Simulation summary

crystal, case, functional, remark, "adsorption energy E_ads (upper-face physisorbed state, negative if bound) [eV]"
one CO molecule on free-standing monolayer h-BN with a triangular 16-atom hole (ten B and six N) whose 12 rim atoms are replaced by O, "relaxed defect has inequivalent sides, one taken as the top", r2SCAN+rVV10, r2SCAN+rVV10 missed its lab check on the few such cases measured, -0.127